Calculations on tetragonal PbWO4 [I41/amd] with vdW-DF2 yield an average electron effective mass of 0.95 m0.
Calculations on trigonal Ti2WMoCo8 [P3m1] (at 3 GPa) with r²SCAN yield a net magnetic moment μ of 0.87 μB/atom.
With mBEEF, we obtain for Hf6SnBi2 [P-62m] a density of states within about 0.2 eV of the Fermi energy of 0.419 states/eV per atom.
Calculations on tetragonal WIr5Al4 [P4/mmm] with HSE06 yield a density of states within about 0.2 eV of the Fermi energy of 0.112 states/eV per atom.
Calculations on ZnN6 [P21/c] with OFR2 (remark: doubtful: it includes the strain energy of another functional's geometry) yield an E_f of 0.32 eV atom⁻¹. Experiment gives ZnN6 (phase not stated) a formation enthalpy of 52 kcal/mol (298.15 K).
With r²SCAN, we obtain for Ge2Bi2Te5 [Cm] (+0.8% biaxial strain in the (100) plane) an E_strain of 0.982 meV per atom and an avg. in-plane stress (+ = tension) of 0.649 GPa.
Calculations on monoclinic Co3PtNi4 [Cm] with PET-OMat-S (machine-learned potential) yield an E_f of 0.00 eV atom⁻¹.
With AM05, we obtain for YGaCl6 [Fm-3m] a calculated smallest valence-to-conduction band gap at the same k-point of 1.962 eV.